Calculated properties

PBEsol ΔSCF on r2SCAN+rVV10 geometries gives a C atom (bonded to 3 C) of intact adsorbed Ru(EtCp)2 on bare (0001)-oriented β-Si₃N₄ surface (coverage 0.67 per nm²) (remark: its lab check passed, but had no case like this; the surface is metastable, as it has a lower form; partly dissociated, with a bond stretched by over 18%; less sure, as electrons probably drifted into a level that the hole pulls down) a BE(C 1s) relative to E_vac of the surface prior to adsorption (single-line experimental calibration) of 290.24 eV.